hexagonal barium niobium vanadium oxide (Ba<sub>3</sub>Nb<sub>2</sub>VO<sub>9</sub>) [P6<sub>3</sub>mc] by r2SCAN -> E<sub>f</sub> -3.12 eV/atom
orthorhombic calcium magnesium platinum oxide (Ca<sub>24</sub>Mg<sub>7</sub>PtO<sub>32</sub>) [Fmmm], (131) slab by r2SCAN -> surface energy per unit area 1.16 J/m^2
rhombohedral zirconium niobium nickel silicide (ZrNbNi<sub>3</sub>Si) [R3m] by r2SCAN -> atomic volume 13.5 Å³/atom
CaNi3O6 [R-3] by r2SCAN+U -> atomic volume 11.7 Å³/atom
monoclinic WRe<sub>3</sub>ON<sub>7</sub>H<sub>4</sub> [Pm] by r2SCAN+rVV10 -> atomic volume 9.0 Å³/atom
tetragonal germanium oxide [I4/m] by HSE06 -> calculated direct band gap 4.22 eV, crystallographic density D<sub>x</sub> 5.89 g cm⁻³, decomposition energy ΔE<sub>d</sub> (compound minus competing phases) 29 meV atom⁻¹ [lab value: GeO2 (phase not stated): density = 4.25 g/cm³; GeO2 (rutile, P42/mnm): band gap = 4.68 eV]
GeSiO4 [C2] by HSE06 -> calculated direct band gap 6.23 eV
Pd3Cu21Ag2Au10 [C2/m] by PBEsol -> magnetization M 0.00 Bohr magnetons per atom
tetragonal YAu<sub>3</sub> intermetallic [I4/mmm] by r2SCAN -> crystallographic density D<sub>x</sub> 14.17 g cm⁻³, decomposition energy ΔE<sub>d</sub> (compound minus competing phases) 51 meV atom⁻¹, cohesive energy 4.30 eV/atom, electronic DOS g(E<sub>F</sub>) 0.42 per eV per atom
monoclinic Ca<sub>6</sub>Dy<sub>4</sub>As<sub>6</sub>S<sub>3</sub> [C2/m] by r2SCAN -> bulk modulus K 55 GPa
YCuZn [Pnma] by r2SCAN -> E<sub>f</sub> -0.35 eV/atom
monoclinic calcium cobalt oxide (CaCo<sub>2</sub>O<sub>4</sub>) [P2/m], (111) slab, treated as non-magnetic by r2SCAN+rVV10 -> surface energy per unit area 1.29 J/m^2